Q: What does r2SCAN+rVV10 give for Am1 Cl6 Fr2 Rb1 [Fm3̄m]?
A: The μ0M is 0.19 T.

Q: What does r2SCAN give for La3Mg2In [P4/mmm]?
A: The indium 5p occupation number per atom is 2.0 and the centroid of the occupied In 5p PDOS (EF = 0) is -1.43 eV.

Q: What does r2SCAN + SOC give for Co1 Cr1 Mn2 [P4/mmm]?
A: The spin magnetisation is 1.16 T.

Task: estimate the r2SCAN + SOC result for CuCoSiS4 [Imma].
Answer: electronic band gap at the r2SCAN+SOC level 0.65 eV

Q: What does r2SCAN+U give for Co1 O6 Pu1 Sr1 [P3̄1c]?
A: The electron effective mass m* is 8.60 m_e.

Task: estimate the r2SCAN+rVV10 result for Ag1 Bi2 Cs3 K2 [R3̄m].
Answer: computed bandgap 1.0 eV

Q: What does r2SCAN give for Fe11 V1 Y1 [Imm2]?
A: The enthalpy of formation is 0.0 eV/atom.

Task: estimate the GW (G0W0@HSE06) result for TlSe-type InGaSe₂ [I4/mcm].
Answer: computed bandgap 0.5 eV